Computed values

With OFR2, we obtain for Ti3TaAl2C2 (space group P3m1) an enthalpy of formation of -0.8 eV/atom. With DFT-r2SCAN, we obtain for trigonal Be8Se7O (space group P3m1, #156) an electron effective mass m* of 0.39 m_0. Calculations on tetragonal ordered Hg0.5Mg0.5Se0.75Te0.25 (space group P-4m2, #115) (+0.8% biaxial strain parallel to (100)) with DFT-r2SCAN yield a calculated band gap Eg of 0.5 eV. With PET-OMAD-S (machine-learned potential), we obtain for B2 YAu (space group Pm-3m) a K0 of 89 GPa.